1. OH-saturated 4H-SiC(0001), each outermost Si carrying one OH, ordered monolayer of the aminosilane C16H21NSi (O-H* + R-SiMe2(NMe2) → O-SiMe2R* + HNMe2, R = biphenyl-4-yl), Γ = 3.05 molecules nm⁻², 2/cell: rev-vdW-DF2 (remark: not checked against measurements; on the hexagonally stacked one of this polytype's two terraces) reaction energy per molecule (from the uncoated surface and the gas, negative if favourable) -0.32 eV, reaction energy per area (from the uncoated surface and the gas, negative if favourable) -1.0 eV/nm²